Calculations on Ce2O3 (P-3m1) with PBE+D3 yield a magnetic moment per atom of 0.40 μB per atom.
Calculations on Y5Pb3 (P63/mcm) with RPBE yield a magnetic moment per atom of 0.00 μB per atom.
With rev-vdW-DF2, we obtain for CeSn3 (Pm-3m) (remark: in its own antiferromagnetic order) a magnetic moment per atom of 0.00 μB per atom.
Calculations on Cs2KMnF6 (Fm-3m) with DFT (r2SCAN) yield a magnetic moment per atom of 0.40 μB per atom.
With PBE0, we obtain for A15 V3Ge (Pm-3n) a magnetic moment per atom of 0.12 μB per atom.
Calculations on Nb (Im-3m, No. 229) with rVV10 yield a magnetic moment per atom of 0.00 μB per atom.
With RPBE, we obtain for KFeO2 (Pbca) (remark: in its own antiferromagnetic order) a magnetic moment per atom of 0.00 μB per atom.
Calculations on alpha-CoI2 (P-3m1) with BLYP (remark: it relaxed far from the starting structure; in its own antiferromagnetic order) yield a magnetic moment per atom of 0.00 μB per atom.
Calculations on Ni5Pr (P6/mmm, No. 191) with AM05 (remark: 4f moments left out) yield a magnetic moment per atom of 0.22 μB per atom.
With DFT (PBEsol), we obtain for A15 IrNb3 a magnetic moment per atom of 0.00 μB per atom.
With HSE06+D3, we obtain for γ-AlTi (remark: in its own antiferromagnetic order) a magnetic moment per atom of 0.00 μB per atom.
With optB88-vdW, we obtain for InHfPd2 (Fm-3m, No. 225) a magnetic moment per atom of 0.00 μB per atom.
Calculations on full-Heusler MnCo2Si with BEEF-vdW yield a magnetic moment per atom of 1.25 μB per atom. As measured, MnCo2Si (Fm-3m) has a saturation moment per atom of 1.27 μB (full-Heusler, bulk).
With hybrid DFT (HSE06), we obtain for huntite-type GdFe3B4O12 (remark: in its own antiferromagnetic order) a magnetic moment per atom of 0.00 μB per atom.
With DFT (PBEsol), we obtain for rutile-type FeF2 (remark: in its own antiferromagnetic order) a magnetic moment per atom of 0.00 μB per atom. In the lab, FeF2 (amorphous) shows a saturation moment per atom of 1.3 μB (film, approximate; saturated at high field, below 21 K, magnetization).
Calculations on Heusler MnRh2Ge (Fm-3m, No. 225) with r²SCAN+D3 yield a magnetic moment per atom of 1.25 μB per atom. Experiment gives MnRh2Ge (Fm-3m) a saturation moment per atom of 1.16 μB (L2_1 Heusler).
Calculations on beta-AuTi3 (Pm-3n, No. 223) with BEEF-vdW yield a magnetic moment per atom of 0.00 μB per atom.
Calculations on Magnéli phase V5O9 with vdW-DF-cx yield a magnetic moment per atom of 0.50 μB per atom.
With revPBE+D3, we obtain for zircon-type VYbO4 a magnetic moment per atom of 0.17 μB per atom.
Calculations on Cr2(SO4)3 (R-3) with r²SCAN+U (remark: in its own antiferromagnetic order) yield a magnetic moment per atom of 0.00 μB per atom.
With B3LYP, we obtain for Cu12Sb4S13 tetrahedrite a magnetic moment per atom of 0.07 μB per atom.
Calculations on α-MnSO4 with RPBE (remark: in its own antiferromagnetic order) yield a magnetic moment per atom of 0.00 μB per atom.
With r²SCANh, we obtain for La3S4 (I-43d, No. 220) a magnetic moment per atom of 0.00 μB per atom.
With vdW-DF2, we obtain for C15 Al2Gd a magnetic moment per atom of 2.44 μB per atom. Experiment gives Al2Gd (Fd-3m) a saturation moment per atom of 2.33 μB (C15).